amorphous Al2O3 surface at a coverage of 7.2 F atoms per nm², surface Al atom (bonded to 3 O and F, and to F of the adsorbate; 3.2 Å below the adsorbate-free surface's top heavy atom) beside reacted XeF2 (split into Xe (with no bond to the surface) and 2 × F (on Al)), at a coverage of 0.90/nm² by PBEsol ΔSCF on r2SCAN+rVV10 geometries (remark: its lab check passed, but had no case like this; one small patch, and a learned potential made the glass; the surface is metastable, as it has a lower form; its calibration, in a metal, may not carry over; other products may be lower) → Al 2p3/2 binding energy (referenced to the vacuum level of the adsorbate-free surface, calibrated to one measured line) 81.85 eV
bare RuAl(110), surface Al atom (bonded to 6 Ru and 3 Al, and to Cl of the adsorbate; level with the adsorbate-free surface's top heavy atom; one of 2 alike) beside reacted SiMe2Cl2 (split into C2H6Si (on Ru) and 2 × Cl (on Al and Ru)), coverage 1.00 per nm² by RPBE ΔSCF on r2SCAN+rVV10 geometries (remark: its lab check passed, but had no case like this; its calibration, in a metal, may not carry over; other products may be lower) → Al 2p3/2 XPS peak position on a Fermi-referenced binding-energy scale calibrated with one measured line 72.30 eV
bare NiAl (110) substrate, surface Al atom (bonded to 6 Ni and 2 Al, and to O of the adsorbate; 0.2 Å above the adsorbate-free surface's top heavy atom) beside intact adsorbed AlMe2(OiPr), at a coverage of 1.08/nm² by RPBE ΔSCF on r2SCAN+rVV10 geometries (remark: its lab check passed, but had no case like this; its calibration, in a metal, may not carry over) → Al 2p3/2 XPS peak position on a Fermi-referenced binding-energy scale calibrated with one measured line 72.81 eV
clean Al(111), surface Al atom (bonded to 9 Al, and to Mo of the adsorbate; 1.5 Å below the adsorbate-free surface's top heavy atom) beside the adsorbed product of the step MoCl4* → MoCl3* + Cl* (earlier: MoCl5 dissociates at its bond to Cl), at a coverage of 0.91/nm² by PBEsol ΔSCF on r2SCAN+rVV10 geometries (remark: its lab check passed, but had no case like this; the product may have lower forms) → Al 2p3/2 XPS peak position on a Fermi-referenced binding-energy scale calibrated with one measured line 72.71 eV, Al 2p3/2 core-level shift with respect to the substrate line 0.06 eV